{"formula": "low-cristobalite SiO2 (101) facet terminated by single silanols at 4.9/nm²", "case": "F atom (in C5HCuF6O2; bonded to C; one of 6 alike) of the adsorbed product of the step O-H* + Cu(hfac)2 → O-Cu(hfac)* + Hhfac, θ = 0.61 nm⁻²", "xc": "r2SCAN+rVV10", "remark": "the product may have lower forms", "F–C bond length [Å]": 1.34, "perpendicular height above the outermost heavy atom of the adsorbate-free substrate [Å]": 4.9}
{"formula": "4H-carborundum", "case": "(Mg_{Si} + F_{i}) complex, 4H polytype, charge state +1, C1 symmetry, close to Cs", "xc": "PBEsol at r2SCAN's lattice", "remark": "the ground state's spin is unsure", "length of the defect's F-C bond [Å]": 1.447, "length of the defect's Mg-F bond [Å]": 1.783}